Q: What does r2SCAN+U give for Mn4Al5Cr3O16 [P2] (substrate: InP(001))?
A: The misfit strain for the best simple lattice match to InP(001) is 1.1 % and the minimum coincidence cell area A_min on InP(001) for misfit up to 2% is 35 Å².